HgGeTe (Pnma, No. 62); r2SCAN+rVV10; modulus of elasticity in shear 17 GPa; elastic modulus 45 GPa
CaLaCoNbO₆ (P2₁, No. 4); HSE06 hybrid DFT; calculated minimum direct band gap 3.96 eV